Computed values

r2SCAN run on ordered LaPt2Sn0.5Si1.5 [P-4m2] finished: ΔE_f = -1.09 eV per atom
r2SCAN run on Sc6Sb2As3Te [C2/m] finished: free-carrier plasma frequency = 3.02 eV, Fermi velocity v_F (rms) = 5.80 ×10⁵ m/s, product of resistivity and mean free path = 32.0 ×10⁻¹⁶ Ω m², minimum plasma energy ħω_p = 2.73 eV, largest principal plasma frequency = 3.23 eV, ρ_0λ along the best axis = 28.1 ×10⁻¹⁶ Ω m²
r2SCAN run on ZrNiRhPt [Pmmm] finished: Zr 4d orbital occupancy per atom = 3.0, Zr 4d-band center vs. E_F (occupied states) = -3.28 eV, Ni 3d orbital occupancy per atom = 8.8, Ni 3d-band center vs. E_F (occupied states) = -1.79 eV, Rh 4d orbital occupancy per atom = 8.3, Rh 4d-band center vs. E_F (occupied states) = -2.70 eV
r²SCAN+U run on Hg2Ni2SF6 [Fd-3m] finished: F 2p orbital occupancy per atom = 5.8, occupied F 2p band center relative to the valence band maximum = -2.91 eV
r²SCAN+rVV10 run on C15H13BrO3S [P2_1] finished: mean atoms-in-molecules (AIM) charge on C = 0.15 e, mean atoms-in-molecules (AIM) charge on H = 0.07 e, mean atoms-in-molecules (AIM) charge on O = -1.18 e, mean atoms-in-molecules (AIM) charge on S = 0.38 e, mean atoms-in-molecules (AIM) charge on Br = -0.06 e
r²SCAN + SOC run on Na2LiInF6 [P2_1/c] finished: valence-band spin splitting = 0.00 meV, valence-band linear Rashba/Dresselhaus spin-splitting coefficient = 0.00 eV Å, magnitude of the conduction-band spin splitting = 0.00 meV, spin-splitting parameter α of the conduction band = 0.00 eV Å
r²SCAN shifted to the HSE06 gap run on Fr2NiH4 [P4_2/mnm] finished: static index of refraction (electronic only) = 1.75, ε_∞ = 3.05, 589 nm refractive index = 1.81, long-wavelength birefringence = 0.006, optical birefringence at 589 nm = 0.024, Abbe value = 15
HSE06 run on Ca2MgFeSi4O12 [C2] finished: largest magnitude of the magnetisation integrated over one Fe-centred atomic sphere = 3.48 Bohr magnetons
r²SCAN+rVV10 run on C26H34Cl4NOPPd [P1] finished: nearest-neighbour H–C distance = 1.08 Å, nearest-neighbour N–C distance = 1.29 Å, nearest-neighbour C–O distance = 1.33 Å, nearest-neighbour spacing d(C–C) = 1.39 Å, nearest-neighbour C–P distance = 1.66 Å, nearest-neighbour C–Cl distance = 1.77 Å
r2SCAN run on Ca2WN3 [P-1] finished: mean atoms-in-molecules (AIM) charge on Ca = 1.50 e, mean atoms-in-molecules (AIM) charge on W = 1.91 e, mean atoms-in-molecules (AIM) charge on N = -1.64 e
r2SCAN run on Ge3O4 [Pbam] finished: average QTAIM atomic volume of Ge = 13.4 Å³, average QTAIM atomic volume of O = 12.6 Å³
r²SCAN+U run on CrTaO5 [Pnma] finished: magnetization = 0.10 T, spin polarization ratio at the Fermi level = 100 %